First-principles data

Ru$_{6}$BaO$_{12}$ (space group P4/n), 300 K by r²SCAN => frequency below which heat is carried (50%) 57 cm-1, frequency below which heat is carried (90%) 217 cm-1
TaS5 (space group P21/m) by HSE06 with spin–orbit coupling => undoped conductivity over relaxation time (third, 300 K) 11 ×10¹⁸ per Ω m s, undoped conductivity over relaxation time (third, 600 K) 11 ×10¹⁸ per Ω m s, undoped conductivity over relaxation time (third, 900 K) 11 ×10¹⁸ per Ω m s